{"formula": "MgNa2Se2", "sg": "C2/m, monoclinic", "xc": "hybrid DFT (HSE06)", "calculated minimum direct band gap [eV]": 2.97, "ρ [g/cc]": 2.94}
{"formula": "BaGa2Pd3", "sg": "P6/mmm, hexagonal", "xc": "DFT (r2SCAN)", "enthalpy of formation [eV/atom]": -0.8}